{"formula": "the gas-phase dissociation TeHF⁺ → TeF⁺ + H", "xc": "ωB97M-V//ωB97X-D3(BJ)", "remark": "not checked against measurements", "dissociation energy at 0 K [eV]": 2.62}
{"formula": "gas-phase fragmentation of the IrHCl3⁻ anion to Cl⁻ and neutral IrHCl2", "xc": "ωB97M-V//ωB97X-D3(BJ)", "remark": "not checked against measurements", "dissociation energy at 0 K [eV]": 2.34}
{"formula": "rearranged NiHF⁺ → NiH⁺ + F (gas phase)", "xc": "ωB97M-V//ωB97X-D3(BJ)", "remark": "not checked against measurements", "dissociation energy at 0 K [eV]": 4.93}
{"formula": "gas-phase dissociation GeH(OMe)3⁻ → Ge(OMe)3 + H⁻", "xc": "ωB97M-V//ωB97X-D3(BJ)", "remark": "not checked against measurements; the ion is at best metastable", "dissociation energy at 0 K [eV]": 2.44}
{"formula": "anion dissociation (RhOBr⁻ → RhBr⁻ + O, gas phase)", "xc": "ωB97M-V//ωB97X-D3(BJ)", "remark": "not checked against measurements; unsure, as CCSD(T) disagrees", "dissociation energy at 0 K [eV]": 4.96}
{"formula": "the gas-phase dissociation Ir(CO)3⁻ → Ir(CO)2⁻ + CO", "xc": "ωB97M-V//ωB97X-D3(BJ)", "remark": "not checked against measurements; unsure, as CCSD(T) disagrees", "dissociation energy at 0 K [eV]": 2.01}
{"formula": "bond scission of InS⁺ in vacuum leading to separated In⁺ and S", "xc": "ωB97M-V//ωB97X-D3(BJ)", "remark": "not checked against measurements", "dissociation energy at 0 K [eV]": 0.47}
{"formula": "the gas-phase dissociation HfF4(PMe3)⁻ → HfF3(PMe3)⁻ + F", "xc": "ωB97M-V//ωB97X-D3(BJ)", "remark": "not checked against measurements; the ion is at best metastable; a dipole-bound anion wouldn't show in this basis", "dissociation energy at 0 K [eV]": 6.38}
{"formula": "gas-phase dissociation AlH(NMe2)2⁺ → Al(NMe2)2 + H⁺", "xc": "ωB97M-V//ωB97X-D3(BJ)", "remark": "not checked against measurements", "dissociation energy at 0 K [eV]": 9.54}
{"formula": "the gas-phase dissociation HfCl(NMe2)2⁻ → HfCl(NMe2) + NMe2⁻", "xc": "ωB97M-V//ωB97X-D3(BJ)", "remark": "not checked against measurements; the spin-orbit correction may lower a closed shell slightly too much", "dissociation energy at 0 K [eV]": 3.78}
{"formula": "gas-phase dissociation 4-FC6H4NH2⁺ → C6H6N⁺ (SMILES Nc1cc[c]cc1) + F", "case": "parent molecule: 4-fluoroaniline", "xc": "ωB97M-V//ωB97X-D3(BJ)", "remark": "not checked against measurements", "dissociation energy at 0 K [eV]": 5.48}
{"formula": "the gas-phase dissociation ZnMe(CF3)⁺ → ZnMe + CF3⁺", "xc": "ωB97M-V//ωB97X-D3(BJ)", "remark": "not checked against measurements", "dissociation energy at 0 K [eV]": 2.43}